DFT results

According to optPBE-vdW, a neutral Pd vacancy in RaPdO2 (space group Cmcm) (32-atom cell) (remark: doubtful: the moment doesn't fit the electron count, so bands are partly filled on this k-mesh) has a total magnetic moment per cell of 1.258 μ_B and a largest local magnetic moment (spin contribution) of 0.248 μ_B.
According to N12, substitutional In on the Sn site (5-fold site) in intermetallic SrRh2Sn2 (space group Cmme) (sublattice concentration 1/12) has a DOS near EF (about ±0.4 eV) of 0.563 states/eV per atom.
At the DFT (PBEsol) level, the (010) surface of V3C (space group Pnma) (13.1 Å film) shows a surface energy of 3.46 J/m².
At the PET-OMat-S (machine-learned potential) level, cobalt indium sulfide (Co4InS8) (space group F-43m) shows a polycrystalline longitudinal sound velocity of 4.903 km s⁻¹, a shear sound speed (polycrystalline) of 2.517 km s⁻¹ and a Debye temperature derived from elastic moduli of 319.8 K.
At the DFT (PBEsol) level, Sc5Sb2P2Se (space group C2/m) shows a cell volume per atom of 21.0 A^3/atom.
According to r2SCAN meta-GGA, intermetallic VIr3(0001) surface (space group P63/mmc) (4.3 Å slab) has an E_vac − EF of 5.03 eV.
At the HSE06 hybrid DFT level, ScAgW2O8 (space group I-4m2) shows a cell volume per atom of 14.0 A^3/atom.
According to MS-B86bl, the (10-11) facet of tantalum carbide (Ta3C2) (space group R-3c) (4.5 Å slab) has an E_vac − EF of 3.56 eV.
According to HSE06 hybrid DFT, intermetallic BaZrIr(100) surface (space group P4/nmm) (7.0 Å slab) has a calculated energy gap of 0.00 eV.
At the AM05 level, a neutral Ge vacancy in Hf2SnGeO8 (space group Pmmm) (48 atoms/cell) shows a calculated electronic gap between occupied and empty levels of 0.000 eV.
According to r2SCAN meta-GGA, a neutral native Mo interstitial in zirconium molybdenum nitride (ZrMoN2) (space group P-6m2) (32-atom host supercell, chemical potentials taken from the elemental phases) has a defect formation energy of 4.12 eV.
At the DFT (PBEsol) level, a neutral Si vacancy (site 2 of 3) in lanthanum manganese iridium silicide (La2MnIr3Si4) (space group P-4m2) (30 atoms/cell) shows a DOS near EF (about ±0.4 eV) of 0.710 states/eV per atom, a spin polarization near the Fermi level of -13.46 %, a total magnetic moment per cell of 6.611 μ_B and a largest local magnetic moment (spin contribution) of 2.405 μ_B.
According to r2SCAN meta-GGA, Y2NO (space group R-3m) has a DOS near EF (about ±0.4 eV) of 0.243 states/eV per atom.
At the TM level, the (100) facet of lanthanum rhodium palladium phosphide (LaRhPdP2) (space group P4/nmm) (4.2 Å slab) shows an E_vac − EF of 3.90 eV.
At the DFT-LDA level, NaHS (space group Pmc21) shows a cell volume per atom of 19.7 A^3/atom.
At the mBEEF level, a (110)-oriented slab of intermetallic Ca5ZnIn4 (film thickness ~8 Å) shows a DOS near EF (about ±0.2 eV) of 0.701 states/eV per atom.
At the r2SCAN+rVV10 level, neutral antisite W on the Mo sublattice (next to 3 S and 3 Te) in WMo2S5Te (space group P3m1) (36 atoms/cell) shows a calculated electronic gap between occupied and empty levels of 0.033 eV.
At the DFT-LDA level, rock-salt HfC shows a DOS near EF (about ±0.4 eV) of 0.149 states/eV per atom.
At the MACE-MPA-0 (machine-learned potential) level, the (101) surface of Ho2SbO2 (space group I4/mmm) (3.6 Å film) shows a surface energy of 0.73 J/m².
According to r2SCAN meta-GGA, a neutral Hf interstitial in La2HfO5 (space group C2/c) (48-atom cell) has a calculated largest Eg near the Fermi energy of 2.963 eV and a calculated electronic gap between occupied and empty levels of 0.516 eV.
At the HSE06 hybrid DFT level, a (110)-oriented slab of intermetallic ScHf3Pt2 (thickness ≈ 8 Å, indices referred to the ordered cell) shows an E_vac − EF of 3.28 eV.
At the SevenNet-0 (machine-learned potential) level, a neutral Cd vacancy in cesium lithium cadmium oxide (CsLiCdO2) (space group C2/m) (30-atom host supercell, chemical potentials taken from the elemental phases) shows a defect formation energy of 2.65 eV.
According to HSE06 hybrid DFT, substitutional Cd on the Fe site in intermetallic FeIr3 (space group Pm-3m) (sublattice concentration 1/8) (remark: doubtful) has a total magnetic moment per cell of 27.46 μ_B.
At the DFT (PBEsol) level, intermetallic Ni5Cu4 (space group I4/mmm) shows a DOS near EF (about ±0.4 eV) of 1.441 states/eV per atom, a spin polarization near the Fermi level of -19.40 % and a largest local magnetic moment (spin contribution) of 0.215 μ_B.
At the r2SCAN+rVV10 level, substitutional Se on the N site in chalcopyrite-type CuPN2 (sublattice concentration 1/20) shows a total magnetic moment per cell of 1 μ_B and a largest local magnetic moment (spin contribution) of 0.207 μ_B.
According to DFT (PBEsol), indium gallium aluminum telluride (In2GaAlTe4) (space group I-42m) has a calculated energy gap of 0.00 eV.
According to rev-vdW-DF2, intermetallic AgCu2(110) surface (space group I4/mmm) (9.6 Å slab) has an E_vac − EF of 4.67 eV.
At the DFT (PBEsol) level, intermetallic TaAu(101) surface (space group P4/mmm) (11.8 Å slab) shows a surface energy of 1.93 J/m².
At the r2SCAN meta-GGA level, intermetallic Ba2MgAgAl4 (space group C2/m) shows an average distance between Ag and its 6 nearest neighbours of 2.666 Å and an average distance between Mg and its 6 nearest neighbours of 2.799 Å.
At the r2SCAN meta-GGA level, intermetallic Ag6Cu (space group I4/mmm) shows a length of lattice vector a of 2.899 Å and a c-axis lattice parameter of 27.39 Å.
According to DFT (PBEsol), a neutral O vacancy (next to 2 Ti and 1 V) in titanium vanadium oxide (Ti2VO5) (space group C2/c) (32-atom host supercell, chemical potentials taken from the elemental phases) (remark: doubtful: it relaxed to a cell whose proportions differ from the given one's by over 8%) has a defect formation energy of 5.91 eV.
According to DFT (PBEsol), intermetallic Sc2AgGa2 (space group P4/mbm) has a lowest ω_opt(Γ) (< 0 if imaginary) of 62.55 1/cm.